Crystal  Symmetry  System  Theory  Remark  Result
tetragonal ScRh2Si  I4/mmm  neutral Rh antisite on the Si site (Rh_Si), 32-site supercell, all Δμ = 0 relative to the elemental phases  MACE-MPA-0 (machine-learned potential)  doubtful: it relaxed to a cell whose proportions differ from the given one's by over 8%  defect formation enthalpy ΔHf 1.50 eV
monoclinic Ag8In3  C2/m  (110)-oriented surface, 3.7 Å thick layer  hybrid DFT (HSE06)  -  workfunction 4.06 eV
hexagonal Ti2Si  P63/mmc  -  DFT (r2SCAN)  -  formation energy from the elements -0.67 eV per atom
hexagonal KSrSb  P63/mmc  K-site Ca (Ca_K), site fraction 1/16  PET-OMat-S (machine-learned potential)  -  ΔE_sub 0.11 eV